Calculated properties

Calculations on a neutral V_H center in α-magnesium hydride (space group P4₂/mnm, #136) (48-atom supercell) with PBEsol yield a net spin moment of the cell of 1 μB and a largest spin moment on one atom of 0.016 μB.